DFT results

Q: What does rev-vdW-DF2 give for trigonal VPt$_{2}$S$_{2}$Se$_{4}$ (P$\bar{3}$m1) (spin polarization neglected)?
A: The density of states within about 0.4 eV of the Fermi level is 0.639 states/eV per atom and the energy relative to the ferromagnetic start is 262.1 meV per V atom.

Q: What does HSE06 give for Nb3Fe2Ni (I4/mmm)?
A: The density of states within about 0.4 eV of the Fermi level is 0.625 states/eV per atom, the spin polarisation near the Fermi level is 20.94 % and the largest spin moment on one atom is 2.732 μB.

Task: estimate the r2SCAN+D3(BJ) result for C4N5Se3 (P-1) (-1% biaxial strain in the (001) plane) (remark: doubtful: the average over energy may be far from the value at the Fermi level itself, and can even change the other way).
Answer: density of states within about 0.4 eV of the Fermi level 0.182 states/eV per atom

Task: estimate the OFR2 result for triclinic C$_{20}$H$_{20}$AsF$_{6}$O$_{4}$S$_{12}$ (P$\bar{1}$) (at 4 GPa).
Answer: density of states within about 0.4 eV of the Fermi level 0.066 states/eV per atom

Task: estimate the PBEsol result for trigonal intermetallic Ir$_{5}$Al$_{7}$ (P3m1) (using the Ir$_{5}$Co$_{7}$ cell parameters).
Answer: density of states within about 0.4 eV of the Fermi level 0.411 states/eV per atom

Q: What does MS-PBEl give for hexagonal niobium boride (NbB$_{2}$) (P6$_{3}$/mmc)?
A: The density of states within about 0.4 eV of the Fermi level is 0.112 states/eV per atom.

Q: What does r2SCAN give for Hf5TiRh8In2 (P2/m) (+2.4% biaxial strain in the (100) plane)?
A: The density of states within about 0.4 eV of the Fermi level is 0.617 states/eV per atom, the energy relative to the unstrained cell is 14.11 meV/atom and the mean in-plane stress, positive in tension is 5.380 GPa.

Task: estimate the PBEsol result for orthorhombic Cr$_{2}$B (uniaxial strain ε = +4.5% along [100]) (remark: doubtful: the average over energy may be far from the value at the Fermi level itself, and can even change the other way).
Answer: density of states within about 0.4 eV of the Fermi level 0.829 states/eV per atom

Q: What does HSEsol give for Ti3C2Si (P63/mmc) (+3% biaxial strain in the (10-10) plane, other dimensions held)?
A: The density of states within about 0.4 eV of the Fermi level is 0.257 states/eV per atom, the energy relative to the unstrained cell is 32.04 meV/atom and the mean in-plane stress, positive in tension is 13.76 GPa.

Task: estimate the HSE06 result for orthorhombic intermetallic MnAu$_{2}$In (Pmmm).
Answer: density of states within about 0.4 eV of the Fermi level 0.291 states/eV per atom and largest spin moment on one atom 4.468 μB

Task: estimate the PBEsol result for tetragonal intermetallic Cr$_{4}$MgGa (P4/nmm) (using the Cr$_{4}$AlGa cell parameters) (remark: doubtful).
Answer: density of states within about 0.4 eV of the Fermi level 0.667 states/eV per atom, spin polarisation near the Fermi level 6.01 % and largest spin moment on one atom 0.889 μB

Q: What does HSE06 give for monoclinic ordered Hf$_{1.5}$Zr$_{0.5}$O (C2/m)?
A: The density of states within about 0.4 eV of the Fermi level is 0.252 states/eV per atom.

Task: estimate the r2SCAN result for trigonal Ga$_{3}$Sb$_{4}$BN$_{8}$ (P3m1).
Answer: density of states within about 0.4 eV of the Fermi level 0.237 states/eV per atom

Task: estimate the r2SCAN result for RhGa2O6 (Pnnm).
Answer: density of states within about 0.4 eV of the Fermi level 0.532 states/eV per atom

Task: estimate the LAK result for WSi2 (Pnma).
Answer: density of states within about 0.4 eV of the Fermi level 0.086 states/eV per atom

Q: What does rev-vdW-DF2 give for VSn2Pt2S10 (P-3m1) (on the lattice of VSn2Pt2Se10)?
A: The density of states within about 0.4 eV of the Fermi level is 0.286 states/eV per atom, the spin polarisation near the Fermi level is 64.85 % and the largest spin moment on one atom is 1.390 μB.